{"compound": "Ir(acac)3* -> Ir(CH3C(O)CC(CH3)O)(acac)2* + H* on Ir(211), CH3 precoverage 5.5 per nm²", "system": "1.82 nm² cell, acac: acetylacetonate", "method": "optB88-vdW//rev-vdW-DF2", "remark": "the same calculation in rev-vdW-DF2 missed its lab check on clean surfaces' barriers; any barrier to entering the layer is left out", "apparent activation barrier, referenced to the gas-phase reactant [eV]": -0.34}
{"compound": "breakup of surface-bound RhCl(CO)2 into adsorbed RhCl(CO) and CO fragments on the (111) face of rhodium already carrying 5.0 C2H5 per square nanometer", "system": "surface cell area 1.01 nm²", "method": "optB88-vdW//rev-vdW-DF2", "remark": "the same calculation in rev-vdW-DF2 missed its lab check on clean surfaces' barriers; the saddle has no imaginary mode on a rigid slab", "apparent activation barrier, referenced to the gas-phase reactant [eV]": -2.17, "transition-state energy relative to that on the clean surface, both referenced to the gas phase [eV]": 1.09}
{"compound": "BH3* → BH2* + H* on Ru(0001) precovered with 6.9 Cl/nm²", "system": "surface cell area 1.02 nm²", "method": "optB88-vdW//rev-vdW-DF2", "remark": "the same calculation in rev-vdW-DF2 missed its lab check on clean surfaces' barriers; the saddle has no imaginary mode on a rigid slab; any barrier to entering the layer is left out; the saddle is mainly another motion than the bond's breaking", "apparent activation barrier, referenced to the gas-phase reactant [eV]": -1.24}
{"compound": "HCOOH* → CHOH* + O* on Cp-precovered Mo(321) (2.4 Cp/nm²)", "system": "surface cell area 1.67 nm²", "method": "RPBE//rev-vdW-DF2", "remark": "the layer has a lower arrangement that the search missed; any barrier to entering the layer is left out", "apparent activation barrier, referenced to the gas-phase reactant [eV]": -0.19}